First-principles data

intermetallic TiCuAl₄ (I4/mmm, #139), Al(Cu)× center, 24-atom supercell, elemental reference states | PET-OMat-S (machine-learned potential) | formation energy: -0.50 eV
In₄GaAs₄Sb (Imm2, #44) | DFT (PBEsol) (remark: without LO-TO splitting) | maximum zone-center phonon frequency (no LO-TO splitting): 233 cm⁻¹
ordered Zr₀.₅Ti₁.₅Mn (P4/mmm, #123), Co(Mn) center, 12.5% Co doping | hybrid DFT (HSE06) | density of states within about 0.4 eV of the Fermi energy: 0.550 states/eV per atom
PdAg15 (P-6m2), neutral Pd interstitial, 32-atom cell, Ag-rich | rMS-RPBEl (remark: doubtful: it includes the strain energy of another functional's geometry) | formation energy: 3.34 eV
gallium bismuth oxide GaBiO₄ (Cmmm, #65) | B3PW91 | theoretical largest gap near E_F: 1.746 eV
intermetallic Au₅Ag₄In₂ (Pbam, #55) | DFT (r2SCAN) | formation energy per atom: -0.09 eV atom⁻¹
Sr2AgZn4Ga3 (P-4m2) | hybrid DFT (HSE06) | density of states within about 0.4 eV of the Fermi energy: 0.345 states/eV per atom
Nb₄InC₂P (P6̄m2, #187), Cl(P) center, sublattice concentration 1/4 | r2SCAN+D3(BJ) | density of states within about 0.4 eV of the Fermi energy: 0.402 states/eV per atom